DFT results

## fcc Al Σ9 (552)/(-1-12) [1-10] asymmetric tilt GB
r²SCAN results
maximum interstitial hole radius (hole center to nearest nucleus): 2.19 Å

## amorphous In-Ga-Zn-O (In:Ga:Zn = 4:2:3), Ga atom (bonded to 4 O at 1.80 to 1.88 Å), defect-free, quenched sample 3
LAK on r2SCAN geometries results
remark: such values missed their lab check; a learned potential made the glass; the sign means little, as η is near 1
⁷¹Ga quadrupole coupling C_Q (eQV_zz/h): 15.5 MHz

## additional O atom in a-Ta50N32O18, in one cell, at the highest saddle of the easiest endless path, with nearby atoms Ta 1.94, Ta 2.01, Ta 2.10 Å away
r²SCAN results
remark: a learned potential made the glass
Bader charge on O: -1.29 e
est. partial vol. of O: 12.0 Å³
maximum host-atom displacement (Ta atom): 0.74 Å

## dehydrated amorphous SiO2 with strained, exposed Si sites and 1.4 free OH/nm², C atom (bonded to H and 2 O) of intact adsorbed HCOOH, coverage 0.69 per nm²
r2SCAN on r2SCAN+rVV10 geometries results
remark: one small patch, and a learned potential made the glass; the surface is metastable, as it has a lower form; at best metastable, as a reacted form is lower
Bader atomic charge q(C) in the electronic ground state: 1.60 e

## Me-amd* + CH3OH* → HMe-amd* + CH3O* on the Ni(111) surface, HMe-amd: N,N'-dimethylacetamidine, Me-amd: N,N'-dimethylacetamidinate
optB88-vdW//rev-vdW-DF2 results
remark: the same calculation in rev-vdW-DF2 missed its lab check
activation barrier with respect to the separately adsorbed reactants: 0.23 eV

## baddeleyite (ZrO2), In on the Zr site (In_Zr), charge -1
r²SCAN results
remark: such values missed their lab check
defect-induced change in the 1s binding energy of one oxygen atom 3.6 Å from the center of the defect (initial-state model, relative to the perfect crystal): -0.17 eV

## electron-induced dipolar dissociation of gaseous SeO2F2 into F⁻ and rearranged SeO2F⁺
CCSD(T)//ωB97X-D3(BJ) results
remark: not checked against measurements
thermochemical onset at 0 K: 10.93 eV

## cyclo[CCHCH(O)CHCHCH]_ads → cyclo[CCCH(O)CHCHCH]_ads + H_ads at the ruthenium (10-15) surface
harmonic transition-state theory on rev-vdW-DF2 results
remark: this method missed its lab check on barriers
base-10 logarithm of the forward reaction rate constant in s⁻¹ at 200 °C: 11.7
base-10 logarithm of the forward reaction rate constant in s⁻¹ at 300 °C: 12.0
base-10 logarithm of the forward reaction rate constant in s⁻¹ at 400 °C: 12.2
300 °C reverse rate constant per site at unit coverages, log10(k/s⁻¹): 6.7

## hydrolytic cleavage of the indium–arsenic bond of the InAs model compound InCl2(H2O)-AsH2 by H2O in an aqueous medium, 3 further explicit waters, in pure water, hydrolysis
LC-ωPBE-D3(BJ)/SMD//B3LYP-D4 results
remark: this method missed its lab check; the metal has fewer neighbors than in many solids, so may react far more easily than its film; the metal may hold too few waters; ωB97M-V's barriers on metals are below measured ones
Δ‡G at 25 °C (greatest increase from the reactants or any preceding local minimum): 69.8 kJ/mol
log10 of the per-bond transition state theory rate in s⁻¹ at 25 °C in pure H2O: 0.6

## the gas-phase dissociative electron attachment e⁻ + Ni(CO)3(SMe2) → Ni(CO)2(SMe2)⁻ + CO
PBE0-D3(BJ)//ωB97X-D3(BJ) results
remark: not checked against measurements; the double hybrid and the other functionals disagree
thermochemical onset at 0 K: 0.81 eV

## w-GaN:Sb with Sb at 8.33% of cation sites, stress-free, one quasi-random Ga44Sb4N48 cell
r2SCAN+rVV10 results
remark: not checked against measurements
open-circuit LA velocity along c, vL^D: 7.55 km s⁻¹

## bulk Si (Fd-3m) containing Ga_Si defects at a site fraction of 0.463% (2.3×10²⁰ cm⁻³), periodic array of neutral dopants, at the undoped r2SCAN lattice, no spin-orbit coupling
LAK on r2SCAN geometries results
remark: not checked against measurements
valence band maximum relative to the Fermi level: 0.108 eV
conduction band edge energy measured from the Fermi level: 1.203 eV

## thermal ALD cycle Ni(CO)4 → purge → SiH2Cl2 → purge for NiSi on the Ni/Si-terminated (111) surface of NiSi, doses: 10 Pa for 2 s then 100 Pa for 10 s, with 5 s purges
a mean-field microkinetic model on r2SCAN+rVV10//rev-vdW-DF2 (worse than guessing on published processes) results
remark: this model missed its lab check; growth from the precursor alone may be false; the model has no sink for the precursor's carbon, so any that stays limits growth; unlimited, CVD-like growth from an endless supply of gas, off the film's composition, with solid C favoured
net Ni GPC at 300 °C: 0.97 atoms/nm²
net Si GPC at 300 °C: 0.00 atoms/nm²
net Ni GPC at 400 °C: 20 atoms/nm²
net Si GPC at 400 °C: 0.00 atoms/nm²

## gaseous ReF3⁻, quartet, anion of: rhenium trifluoride
r2SCAN-D4//ωB97X-D3(BJ) results
E(sextet) − E(quartet): 0.33 eV

## Al3Ti (space group I4/mmm), interstitial Ti, Ti-Al dumbbell on Al's site, oriented about ⟨001⟩, D022 structure
RPBE + dilute-defect thermodynamics results
remark: not checked against measurements
E_f^eff (300 °C, stoichiometric): 4.37 eV
effective defect formation energy E_f,eff from the local Arrhenius slope of concentration at 300 °C, off-stoichiometric with 0.2 at.% excess Al: 5.28 eV
effective defect formation energy E_f,eff from the local Arrhenius slope of concentration at 300 °C, off-stoichiometric with 0.2 at.% excess Ti: 3.44 eV

## CH3CH2C(C)(O)CHCHC adsorbed on the Rh(211) surface
optB88-vdW//rev-vdW-DF2 results
remark: the same calculation in rev-vdW-DF2 missed its lab check
ΔEf (vs. CH4(g), H2O(g), H2(g)): 6.09 eV